{"formula": "cubic InLuNi4", "sg": "F-43m, No. 216", "xc": "r²SCAN", "formation energy [eV per atom]": -0.39}
{"formula": "tetragonal Hf6Rh4TiZr", "sg": "I4mm, No. 107", "xc": "mBEEF", "formation energy [eV per atom]": -0.67}
{"formula": "rhombohedral ordered K0.2Na0.8Cl", "sg": "R-3m, No. 166", "xc": "HSE06", "formation energy [eV per atom]": -1.96}
{"formula": "monoclinic AlInNa2S2Se2", "sg": "C2, No. 5", "xc": "PET-OMAD-S (machine-learned potential)", "formation energy [eV per atom]": -0.96}
{"formula": "cubic AlHfLiPd", "sg": "F-43m, No. 216", "xc": "PET-MAD-S 1.6+D3(BJ) (machine-learned potential)", "formation energy [eV per atom]": -0.60}
{"formula": "orthorhombic ordered Na0.8Li0.2I", "sg": "Immm, No. 71", "xc": "PBEsol+D3(BJ)", "remark": "doubtful: it includes the strain energy of another functional's geometry", "formation energy [eV per atom]": -1.55}
{"formula": "tetragonal BBaPRu2", "sg": "I4mm, No. 107", "xc": "HSE06", "formation energy [eV per atom]": -0.77}
{"formula": "monoclinic AgO2Pd", "sg": "C2/m, No. 12", "xc": "MACE-MPA-0 (machine-learned potential)", "formation energy [eV per atom]": -0.39}
{"formula": "TaTiSi2", "sg": "Amm2", "xc": "GGA-PBEsol", "formation energy [eV per atom]": -0.68}
{"formula": "monoclinic Al2NiS4", "sg": "C2/m, No. 12", "xc": "optB86b-vdW", "remark": "doubtful: it includes the strain energy of another functional's geometry", "formation energy [eV per atom]": -0.94}
{"formula": "monoclinic Br6InRh", "sg": "C2, No. 5", "xc": "rVV10", "formation energy [eV per atom]": -0.92}
{"formula": "orthorhombic MoN2RuTi2", "sg": "Imm2, No. 44", "xc": "GGA-PBEsol", "formation energy [eV per atom]": -0.88}
{"formula": "BaSr5SO3Te2", "sg": "Cm", "xc": "WC", "remark": "doubtful: it includes the strain energy of another functional's geometry", "formation energy [eV per atom]": -2.18}
{"formula": "TiIrNiZn", "sg": "I-4m2", "xc": "r²SCAN", "formation energy [eV per atom]": -0.62}
{"formula": "L10 IrTa", "xc": "GGA-PBEsol", "formation energy [eV per atom]": -0.59}
{"formula": "tetragonal CuLiO4Sr2", "sg": "P4/mmm, No. 123", "xc": "r²SCAN", "formation energy [eV per atom]": -2.18}
{"formula": "orthorhombic CN3TiW3", "sg": "Amm2, No. 38", "xc": "r²SCAN", "formation energy [eV per atom]": -0.67}
{"formula": "hexagonal GeIrTi", "sg": "P63/mmc, No. 194", "xc": "SCAN+rVV10", "formation energy [eV per atom]": -0.85}
{"formula": "rhombohedral As4HgSc4Se", "sg": "R3m, No. 160", "xc": "rSCAN", "remark": "doubtful: it includes the strain energy of another functional's geometry", "formation energy [eV per atom]": -0.96}
{"formula": "trigonal CoGe2Hf2Pd", "sg": "P3m1, No. 156", "xc": "HSE06", "formation energy [eV per atom]": -0.66}
{"formula": "orthorhombic Au2In", "sg": "Cmcm, No. 63", "xc": "r²SCAN", "remark": "doubtful: it relaxed to a cell whose proportions differ from the given one's by over 8%", "formation energy [eV per atom]": -0.16}
{"formula": "Sc2Tl2SSe3", "sg": "P3m1", "xc": "MS2", "remark": "doubtful: it includes the strain energy of another functional's geometry", "formation energy [eV per atom]": -1.35}
{"formula": "rhombohedral AlIn5Sb6", "sg": "R3, No. 146", "xc": "r²SCAN", "formation energy [eV per atom]": -0.24}
{"formula": "cubic CuSi", "sg": "Pm-3m, No. 221", "xc": "rSCAN", "formation energy [eV per atom]": 0.43}